According to an optimally tuned hybrid (PBE-based), AcNbO4 [I41/a] has an optimally tuned short-range exact-exchange fraction of 24.3 % and a quadratic spread of the Wannier function used to tune the functional of 1.14 Å².
According to HSE06, tungsten trioxide (WO3) [Pbcm] has a computed bandgap of 2.7 eV. When WO3 (P21/c) is measured, the band gap is 2.6 eV (n-type).
At the r2SCAN level, a neutral O vacancy (VO) in Ba4NiRe2O12 [R3m] shows a net moment change per monovacancy (ΔM_vac) of -2 μ_B.
According to r2SCAN, a neutral Ga vacancy in Y3RuGa3 [C2/m] has a net moment change per monovacancy (ΔM_vac) of 0.00 μ_B.
At the HSE06 level, half-Heusler YNiBi [F-43m] shows a computed minimum direct energy gap of 1.24 eV.
According to r2SCAN, Mn2FeGaN [C2/m] has a net magnetic moment μ of 0.0 μB/atom.
According to r2SCANh, Ba4CaSn11O16 [Pm] has a net magnetic moment μ of 0.0 μB/atom.
According to r2SCAN, the (10-1) surface of Zr5N6 [C2/m] has a work function Φ of 2.6 eV.
At the r2SCAN level, WPt [P4/mmm] shows a V/N of 15 A^3/atom.
At the r2SCAN+rVV10 level, CePd2In6Sn [I4/mmm] shows a heat of formation of -0.5 eV atom⁻¹.
According to r2SCAN, LiCuZrTe3 [Pnma] has a theoretical density of 5.60 g/cm^3, an energy relative to competing phases of 41 meV atom⁻¹ and a cohesive energy per atom of 3.82 eV atom⁻¹.
At the r2SCAN+U, with faces that a learned potential relaxed and DFT didn't level, Ni2Mn3O8 [P63mc] shows an E_form of a 5 nm particle from MLFF-relaxed slabs not re-relaxed in DFT of -1.554 eV atom⁻¹.
According to r2SCAN, Ag24NiP23S24 [Cm] has a site magnetic moment (max.) of 0.45 μ_B, a magnetization of 0.00 T and an E(lowest non-FM order) − E(FM) of -2 meV per magnetic atom.
At the HSE06 level, Ba7SrTi8O24 [I4mm] shows a computed bandgap of 3.4 eV.
According to r2SCAN+rVV10, defect chalcopyrite zinc aluminum telluride(100) (atoms: as cut) has an ionisation potential from a semi-local functional of 6.13 eV and an electron affinity χ from a semilocal functional of 4.23 eV.
According to r2SCAN, the (211) surface of Tm3CdN [Pm-3m] has a γ_surf of 1.6 J m-2.